{"formula": "gaseous CuI2", "case": "name: copper diiodide", "xc": "PBE0-D3(BJ)//ωB97X-D3(BJ)", "remark": "not checked against measurements; the double hybrid and the other functionals disagree; probably a little low, as the bonds to iodine come out too short", "vertical electron affinity [eV]": 3.79, "anion vertical electron detachment energy (VEDE) [eV]": 3.88}
{"formula": "H + He system (two neutral atoms in free space)", "case": "lowest electronic state found, spin-unrestricted", "xc": "scalar-relativistic r²SCAN", "number of unpaired electrons (nα − nβ) at r = 2 Å": 1, "number of unpaired electrons (nα − nβ) at r = 2.2 Å": 1}
{"formula": "H loss from cyclo[CH2CH2CH2CHCH]* to the surface, giving cyclo[CH2CH2CHCHCH]* + H*, on Al/Ni-terminated NiAl(110)", "xc": "RPBE//rev-vdW-DF2", "remark": "not checked against measurements", "reaction energy relative to isolated adsorbed species, without coadsorbate interactions [eV]": 0.93}
{"formula": "L10 TiAl(111) with a flat, clean surface", "case": "primitive surface cell", "xc": "PBEsol + Boltzmann transport", "remark": "the same calculation in r2SCAN missed its lab check on pure metals", "surface diffuseness 1 − p (0 = fully specular)": 0.860, "direction-averaged (ρ − ρ_bulk)·d per surface of a thick film [μΩ cm nm]": 15.26, "one surface's contribution to (ρ − ρ0)d in a thick film with current along [1-10] [μΩ cm nm]": 12.91, "one surface's contribution to (ρ − ρ0)d in a thick film with current along [11-2] [μΩ cm nm]": 17.62, "complement of the specularity parameter, 1 - p, before structural relaxation (0 for specular scattering)": 0.840, "Δρ·d per surface, thick-film limit, p = 0 [μΩ cm nm]": 17.76}
{"formula": "reconstructed clean β-Ga2O3(010) surface after replacement of 2.9 O atoms per nm² with 2 Br each", "case": "reaction O(surface) + Br2(g) → 2 Br(surface) + 1/2 O2(g), 1.37 nm² cell", "xc": "rev-vdW-DF2//r²SCAN+rVV10", "remark": "not checked against measurements; a rebuilt layer, which a real surface needn't reach", "average reaction energy from zero to this coverage [eV]": -0.87}
{"formula": "HF adsorbed on bare Ni(100)", "case": "coverage 1.04 per nm², intact", "xc": "r²SCAN+rVV10", "deformation energy of the surface [eV]": 0.06, "adsorbate strain energy (distortion/interaction analysis) [eV]": 0.03, "interaction energy between the distorted adsorbate and distorted surface [eV]": -0.42, "adsorption energy contribution from nonlocal vdW correlation [eV]": -0.10, "ΔZPVE upon adsorption [eV]": 0.02, "largest harmonic wavenumber of the adsorbed species [cm-1]": 3373}
{"formula": "amorphous WO3 with 4.1 OH/nm² (model of the native oxide on W)", "case": "reaction MoCl5 → MoCl4* + Cl* at a full inhibitor layer of bis(dimethylamino)dimethylsilane (bound by SiMe2(NMe2)2 + 2 H* → SiC4H13N* + C2H7N; 2.0 per nm²), 1.46 nm² cell", "xc": "HSE06-D3(BJ)//r²SCAN+rVV10", "remark": "not checked against measurements; from a constrained structure, not a true saddle; one patch of a glass that a learned potential made; other bonds change too; the reference layer relaxed to a lower form", "ETS − E(separated reactants) [eV]": -0.41, "transition-state destabilization by the inhibitor (positive if raised), inhibited minus uninhibited surface at their respective best sites [eV]": 0.53}
{"formula": "bond cleavage in NHN* yielding N2* and H* on the Mo/N-terminated (001) facet of β-phase Mo2N", "xc": "r²SCAN+rVV10//rev-vdW-DF2", "remark": "not checked against measurements", "reaction energy relative to isolated adsorbed species, without coadsorbate interactions [eV]": -0.23}
{"formula": "N,N'-dimethylacetamidinate adlayer on the (0001) surface of ruthenium", "case": "1.59 nm² cell, Me-amd: N,N'-dimethylacetamidinate", "xc": "rev-vdW-DF2", "Φ(θ = 0.6 nm⁻²) [eV]": 4.25, "average net Bader charge on each adsorbate at 0.6 nm^-2 [e]": -0.32, "Φ(θ = 1.3 nm⁻²) [eV]": 3.50, "average net Bader charge on each adsorbate at 1.3 nm^-2 [e]": -0.38, "Φ(θ = 1.9 nm⁻²) [eV]": 3.10, "average net Bader charge on each adsorbate at 1.9 nm^-2 [e]": -0.43}
{"formula": "niobium trialuminide", "sg": "I4/mmm, No. 139", "case": "O bound to the Nb vacancy, O next to 4 Al, including the vacancy's formation, O taken from O2 gas, removed Nb referred to the pure element", "xc": "PBEsol on rescaled r²SCAN geometries", "remark": "not checked against measurements", "energy of solution ΔE_sol (ZPE not included) [eV]": -0.98, "solution energy with zero-point vibrational energy (ZPVE) evaluated at the r2SCAN level [eV]": -0.97}
{"formula": "clean W(110)", "case": "reaction Si2Cl6 → Si(SiCl3)Cl2* + Cl* at a full inhibitor layer of aniline (bound by aniline → C6H6N* + ½ H2; 2.0 per nm²), 1.48 nm² cell", "xc": "r²SCAN+rVV10", "remark": "not checked against measurements; from a constrained structure, not a true saddle; other bonds change too", "ETS − E(separated reactants) [eV]": -2.34, "barrier height measured from the adsorbed state [eV]": 0.08, "transition-state destabilization by the inhibitor (positive if raised), inhibited minus uninhibited surface at their respective best sites [eV]": -1.60}
{"formula": "reaction Ir(MeCp)(cod)(g) + 28 HCOOH(g) → Ir(s) + 42 CO(g) + 47/2 H2(g) + 14 H2O(g)", "case": "cod: 1,5-cyclooctadiene", "xc": "ωB97M-V with measured sublimation enthalpies", "remark": "this method missed its lab check", "reaction enthalpy at 298 K [eV]": 27.10}